Calculated properties

We ran DFT-PBE on K4BiSbO5 (Amm2) and found that its volume is 23 Å³ per atom. We ran HSE06@PBE on the (100) surface plane of tetragonal LaSi2NbO8 (No. 119) (6.9 Å film) and found that its theoretical energy gap is 4.4 eV.